First-principles data

* 1L-PdSe2 contacted by zirconium nitride (100): r2SCAN+rVV10 with HSE06 band edges (remark: the sheet didn't stay whole; this method failed a lab check: a barrier's change between two contacts, against spectra) Φ_Bn 1.01 eV, Φ_Bp 1.24 eV
* Fm-3m NiSi2(110) on Fm-3m MgO(100): r2SCAN+rVV10 with HSE06 band edges (remark: this method failed a lab check: a barrier's change between two metals on one substrate) Φ_Bn 4.63 eV, Φ_Bp 2.06 eV
* gallium nitride/In0.125Al0.8125Ga0.0625N heterojunction, (0001) orientation, at the in-plane lattice constant of GaN: HSE06 + SOC barrier height for electrons going from GaN to In0.125Al0.8125Ga0.0625N 0.560 eV, theoretical band gap E_g of GaN 3.22 eV, theoretical band gap E_g of In0.125Al0.8125Ga0.0625N 4.22 eV
* LuRh2 (100)/AlGaN2 (100) [wurtzite (11-20)] stack: r2SCAN+rVV10 with HSE06 band edges (remark: this method failed a lab check: a barrier's change between two metals on one substrate) Φ_Bn 2.36 eV, Φ_Bp 2.03 eV